DFT results

According to LAK on r²SCAN geometries, low-density amorphous InGaZnO4 (4.75 g/cm³) (non-defective) (remark: such values missed their lab check, which had only other elements; a learned potential made the glass) has an average magnitude of the ¹¹⁵In quadrupole coupling constant C_Q (mean of 8 melt-quenched structures) of 220 MHz, an average magnitude of the ¹¹⁵In quadrupole coupling constant C_Q, lowest of 8 melt-quenched structures of 185 MHz, an average magnitude of the ¹¹⁵In quadrupole coupling constant C_Q, highest of 8 melt-quenched structures of 262 MHz and a scatter (1σ) of the mean size of the quadrupole coupling C_Q of ¹¹⁵In (over 8 quenched samples) of 23 MHz.